Simulation summary

Formula & Case & Theory & Remark & Δ[φ(vacuum above) − φ(vacuum below)] [V] & Change in ΔE$_C$ (E$_C$ of PtSe$_2$ minus E$_C$ of the polar layer) [eV] & Change in the atom-averaged electrostatic potential difference V(PtSe$_2$) − V(polar layer) [V] \\
\hline
monolayer PtSe2 on a polar monolayer of α-In2Se3-type In2Te3 & 2×2 on √3×√3 cells, rotated by 30°, the polar layer strained to fit, as the polar layer's dipole switches from away from PtSe2 to toward it & rev-vdW-DF2 & not checked against measurements & 1.584 & -0.910 & 0.751 \\